Calculated properties

trigonal C2N2Nb3V [No. 156]
functional: SevenNet-l3i5 (machine-learned potential)
elastic constant C44: 83.06 GPa
ν (Hill average): 0.330

rhombohedral ordered Ba0.5Sr0.5F2 [No. 166]
functional: PET-MAD-S 1.6 (machine-learned potential)
elastic constant C44: 32.08 GPa